[PET-MAD-S 1.6 (machine-learned potential)] HgInF3 (Pm-3m, no. 221): bulk elastic modulus = 61 GPa
[DFT (PBEsol)] AlHfSc (P4/nmm, no. 129): bulk elastic modulus = 78 GPa
[DFT (r2SCAN)] AgAu4Ti (C2/m, no. 12): bulk elastic modulus = 141 GPa
[rVV10] Y2S2BrI (Pmm2, no. 25): bulk elastic modulus = 25 GPa
[PET-OMAD-S (machine-learned potential)] ZnSiO3 (R32, no. 155): bulk elastic modulus = 224 GPa; vs measured: ZnSiO3 (ilmenite): bulk modulus = 216 GPa (K' assumed 4, static compression XRD)
[DFT (PBEsol)] full-Heusler GaFe2Nb: bulk elastic modulus = 237 GPa
[DFT (PBEsol)] Al3LuO6 (R3, no. 146): bulk elastic modulus = 200 GPa
[DFT (PBEsol)] NbTaBi2O8 (C2, no. 5): bulk elastic modulus = 149 GPa
[vdW-DF2] Sc2Te2S (R-3m, no. 166): bulk elastic modulus = 27 GPa
[PET-OMat-S (machine-learned potential)] Mo5W2Zr (I4/mmm, no. 139): bulk elastic modulus = 231 GPa
[SevenNet-0 (machine-learned potential)] Cu2MgSiTe3Se (Cm, no. 8): bulk elastic modulus = 48 GPa
[DFT (PBEsol)] TlYTe2 (C2/m, no. 12): bulk elastic modulus = 36 GPa